First-principles data

CuGePSe in R3m / OFR2 / density of states within about 0.2 eV of the Fermi energy 0.160 states/eV per atom / mean carrier speed at the Fermi energy 3.934 10⁵ m/s
MgY2S3 in P-3m1 / SevenNet-l3i5 (machine-learned potential) / cell volume per atom 20.6 A^3/atom
Sn2Sb2Te4Se in Cm / r2SCAN / mean interatomic distance between selenium and its 4 nearest neighbouring atoms 2.958 Å / mean interatomic distance between tellurium and its 4 nearest neighbouring atoms 3.077 Å
MgYCuZn in F-43m / PBEsol / frequency of the lowest Γ-point optical mode (negative values denote imaginary frequencies) 100.7 cm⁻¹
Ti3RuPd4 in P4/mmm / MACE-MPA-0 (machine-learned potential) / formation energy -0.64 eV/atom
TiAu2 in I4/mmm, uniaxial strain ε = +0.8% along [100] / r2SCAN / frequency of the lowest Γ-point optical mode (negative values denote imaginary frequencies) 114.9 cm⁻¹
Ba4La2AlInO2 in I4/mmm / HSE06 / density of states within about 0.2 eV of the Fermi energy 0.601 states/eV per atom / G_H 25.19 GPa / modulus of elasticity (Hill average) 63.23 GPa / elastic stiffness c11 63.14 GPa / elastic stiffness c12 27.70 GPa / elastic stiffness c13 34.56 GPa
In3BP4 in Amm2 / HSE06 / calculated electronic band gap 0.68 eV